Simulation summary

IrSi (Pnma), stoichiometric crystal | RPBE + transition-state theory with r2SCAN vibrations (remark: the same calculation in r2SCAN missed its lab check on diffusion in compounds; the perfect crystal would probably distort at 0 K; a lower path may exist; the crystal distorts easily, so it may depend on the cell; may not be converged with the cell's size) | Arrhenius activation energy of the c-axis mass-transport diffusion coefficient of Ir (not the tracer coefficient) at 300 °C: 3.79 eV | log10 of the mass-transport (non-tracer) diffusion coefficient of Ir along the c axis in cm²/s at 100 °C: -53.8 | log10 of the mass-transport (non-tracer) diffusion coefficient of Ir along the c axis in cm²/s at 300 °C: -35.9 | log10 of the mass-transport (non-tracer) diffusion coefficient of Ir along the c axis in cm²/s at 400 °C: -30.9